Simulation summary

Formula & Space group & System & Method & Remark & Result & measured \\
\hline
GaAl$_{5}$P$_{3}$Sb$_{3}$ & Pmm2 & - & DD-r2SCANH & - & computed widest DOS gap near the Fermi level E$_{F}$ 0.930 eV; computed ε(lowest unoccupied) − ε(highest occupied) 0.930 eV & - \\
SrAuO$_{2}$ & C2/m & neutral O vacancy (V$_\text{O}$) (4-fold site), supercell size: 24 atoms & LDA & - & computed widest DOS gap near the Fermi level E$_{F}$ 1.132 eV; computed ε(lowest unoccupied) − ε(highest occupied) 1.132 eV & - \\
AgSbS & Pnma & O incorporated on the S sublattice (O$_\text{S}$), 1 of 8 replaced & HSE06 & - & computed widest DOS gap near the Fermi level E$_{F}$ 0.798 eV; computed ε(lowest unoccupied) − ε(highest occupied) 0.798 eV & - \\
CdIn$_{2}$O$_{4}$ & I4$_{1}$/amd & vanadium incorporated on the In sublattice, 1 of 8 replaced & r2SCAN+D3(BJ)-ATM & doubtful: the moment doesn't fit the electron count, so bands are partly filled on this k-mesh & computed widest DOS gap near the Fermi level E$_{F}$ 1.794 eV; computed ε(lowest unoccupied) − ε(highest occupied) 0.000 eV & - \\
SnGe2Si3N8 & R-3m & - & HSE06 & - & computed widest DOS gap near the Fermi level E$_{F}$ 3.291 eV; computed ε(lowest unoccupied) − ε(highest occupied) 3.291 eV & - \\
Ag$_{2}$CdO$_{4}$ & C2/c & Hg incorporated on the Cd sublattice (Hg$_\text{Cd}$), 1 of 4 replaced & RS-DDH & - & computed widest DOS gap near the Fermi level E$_{F}$ 1.801 eV; computed ε(lowest unoccupied) − ε(highest occupied) 1.801 eV & - \\
SnSi$_{7}$Ge$_{8}$ & P$\bar{4}$m2 & Al incorporated on the Si sublattice (Al$_\text{Si}$) (site 3 of 4), 1 of 14 replaced & HSE06 & - & computed widest DOS gap near the Fermi level E$_{F}$ 0.386 eV; computed ε(lowest unoccupied) − ε(highest occupied) 0.000 eV & - \\
TaS$_{4}$ & C2/c & - & HSE06+D3(BJ) & - & computed widest DOS gap near the Fermi level E$_{F}$ 1.117 eV; computed ε(lowest unoccupied) − ε(highest occupied) 1.117 eV & - \\
Ba$_{3}$SiI$_{2}$ & Fddd & Ge incorporated on the Si sublattice (Ge$_\text{Si}$), 1 of 4 replaced & HISS & - & computed widest DOS gap near the Fermi level E$_{F}$ 0.680 eV; computed ε(lowest unoccupied) − ε(highest occupied) 0.680 eV & - \\
half-Heusler TiPtGe & - & - & optB88-vdW & - & computed widest DOS gap near the Fermi level E$_{F}$ 0.902 eV; computed ε(lowest unoccupied) − ε(highest occupied) 0.902 eV & - \\
Al$_{2}$Te$_{3}$ & I4$_{1}$md & - & HISS & - & computed widest DOS gap near the Fermi level E$_{F}$ 2.745 eV; computed ε(lowest unoccupied) − ε(highest occupied) 2.745 eV & Al2Te3 (phase not stated): band gap 2.5 eV \\
InGa$_{5}$N$_{2}$As$_{4}$ & Pm & - & PBE0 & doubtful & computed widest DOS gap near the Fermi level E$_{F}$ 0.203 eV; computed ε(lowest unoccupied) − ε(highest occupied) 0.203 eV & - \\
Ta3N5 & Cmcm & Ru substituting for Ta (site 2 of 2), 1 in 18 & r2SCAN & - & computed widest DOS gap near the Fermi level E$_{F}$ 0.573 eV; computed ε(lowest unoccupied) − ε(highest occupied) 0.573 eV & - \\
In$_{5}$GaN$_{6}$ & P2 & - & r2SCANh & - & computed widest DOS gap near the Fermi level E$_{F}$ 0.720 eV; computed ε(lowest unoccupied) − ε(highest occupied) 0.720 eV & - \\
SnSi$_{3}$ & Pmmn & neutral antisite Si on the Sn sublattice (Si$_\text{Sn}$), supercell size: 32 atoms & sX-LDA & - & computed widest DOS gap near the Fermi level E$_{F}$ 0.544 eV; computed ε(lowest unoccupied) − ε(highest occupied) 0.544 eV & - \\
CdHg5Te6 & P1 & neutral Hg-on-Te antisite (site 6 of 6), 24-atom cell & M06 & - & computed widest DOS gap near the Fermi level E$_{F}$ 0.786 eV; computed ε(lowest unoccupied) − ε(highest occupied) 0.786 eV & - \\
LiInW$_{2}$O$_{8}$ & C2/c & neutral W vacancy (V$_\text{W}$), supercell size: 48 atoms & PBEsol & - & computed widest DOS gap near the Fermi level E$_{F}$ 1.407 eV; computed ε(lowest unoccupied) − ε(highest occupied) 1.407 eV & - \\
In$_{2}$Se$_{5}$ & I4/m & - & HSE06 & - & computed widest DOS gap near the Fermi level E$_{F}$ 2.026 eV; computed ε(lowest unoccupied) − ε(highest occupied) 2.026 eV & - \\
Y$_{2}$In$_{3}$Al$_{3}$N$_{8}$ & P$\bar{4}$ & - & DD-PBE0 & - & computed widest DOS gap near the Fermi level E$_{F}$ 2.337 eV; computed ε(lowest unoccupied) − ε(highest occupied) 2.337 eV & - \\
HgC$_{4}$N$_{2}$H$_{4}$Br$_{2}$ & C2/m & neutral N vacancy (V$_\text{N}$), supercell size: 26 atoms & HSE06+D3(BJ) & - & computed widest DOS gap near the Fermi level E$_{F}$ 1.762 eV; computed ε(lowest unoccupied) − ε(highest occupied) 1.634 eV; total magnetic moment per cell 1 μB; largest local spin magnetic moment μ$_{spin}$ 0.255 μB & - \\
Ga$_{6}$P$_{3}$As$_{2}$Sb & Cm & - & PBEsol & - & computed widest DOS gap near the Fermi level E$_{F}$ 0.273 eV; computed ε(lowest unoccupied) − ε(highest occupied) 0.273 eV & - \\
SrLaAgSTe2 & Cmcm & As substituting for Te, 1 in 12 & mBEEF & doubtful: a missing or small moment may come from starting with too little spin, or none & computed widest DOS gap near the Fermi level E$_{F}$ 1.389 eV & - \\
CsCuC$_{2}$ & P4$_{2}$/mmc & neutral Cu vacancy (V$_\text{Cu}$), supercell size: 32 atoms & HSE06 & - & computed widest DOS gap near the Fermi level E$_{F}$ 2.237 eV; computed ε(lowest unoccupied) − ε(highest occupied) 0.466 eV; total magnetic moment per cell 1 μB & - \\
CsLi$_{2}$Br$_{3}$ & P$\bar{4}$m2 & I incorporated on the Br sublattice (I$_\text{Br}$) (4-fold site), 1 of 24 replaced & LDA & - & computed widest DOS gap near the Fermi level E$_{F}$ 4.086 eV; computed ε(lowest unoccupied) − ε(highest occupied) 4.086 eV & - \\